Simulation summary

## Sc2Ni2Te5 (No. 123)
r2SCAN+rVV10 results
cell volume per atom: 23.6 Å³ per atom

## CoGeS3 (No. 20)
DFT (r2SCAN) results
maximum atomic magnetic moment μ_max: 2.21 μ_B
J_s: 0.00 T
energy by which FM order is favored over the best competing order: -126 meV per magnetic atom

## NbFe2 (Fd-3m), double counting: fixed, bands: pbesol, kelvin: 600
PBEsol+DMFT at 600 K with a fixed double counting, paramagnetic results
DMFT-calculated electronic gap of the paramagnet: 0.0 eV
mass renormalisation factor within DMFT: 2.04
Sommerfeld coefficient γ per formula unit from DMFT: 27.2 mJ/(mol K²)
largest long-time local moment (z component, paramagnetic DMFT): 0.84 μ_B
largest unscreened (instantaneous) local moment along one axis within DMFT: 2.01 μ_B

## Cu3Si4CO12F2 (No. 2)
HSE06+D3 results
bulk modulus calculated with the HSE06 hybrid functional: 49 GPa
modulus of rigidity from HSE06: 22 GPa
Young's modulus E from the HSE06 hybrid functional: 58 GPa